{"formula": "gaseous AlBr3(NHMe2)", "case": "name: tribromo(dimethylamine)aluminium", "xc": "binary-encounter-Bethe (BEB) theory on Hartree-Fock orbitals with an ωB97M-V threshold", "remark": "not checked against measurements", "10 eV total electron ionisation (EI) cross-section [Å²]": 0.00642, "12 eV total electron ionisation (EI) cross-section [Å²]": 0.910, "15 eV total electron ionisation (EI) cross-section [Å²]": 3.98, "20 eV total electron ionisation (EI) cross-section [Å²]": 9.16, "30 eV total electron ionisation (EI) cross-section [Å²]": 16.0, "50 eV total electron ionisation (EI) cross-section [Å²]": 21.0}
{"formula": "amorphous Si3N4 with 4.3 NH2 and 4.3 NH per nm²", "case": "reaction N-H* + MoO2Cl2 → N-MoO2Cl* + HCl at a full inhibitor layer of 2,2,6,6-tetramethyl-3,5-heptanedione (enol) (bound by Hthd + NH2* → C11H19O2* + NH3; 1.7 per nm²), less one molecule per cell,, 1.16 nm² cell, gas at 10 Pa", "xc": "transition-state theory on r2SCAN+rVV10", "remark": "not checked against measurements; its edge-sharing tetrahedra may be unusually reactive; one patch of a glass that a learned potential made; the reference layer relaxed to a lower form; the slab has a lower form; with estimated vibrations", "activation energy of the reaction from the adsorbed state, from the local Arrhenius slope at 400 °C [eV]": 1.08, "log10 of the first-order pre-exponential factor for reaction of the adsorbed species in s⁻¹ at 400 °C": 13.2, "log10 of the forward rate constant from the adsorbed state (s⁻¹) at 400 °C": 5.1, "log10 of the reverse rate constant in s⁻¹ at 400 °C": 10.5, "Arrhenius activation energy for desorption of the gaseous product at 400 °C [eV]": 0.41, "log₁₀ of the Arrhenius prefactor for desorption of the gaseous reaction product, in s⁻¹, at 400 °C": 15.1}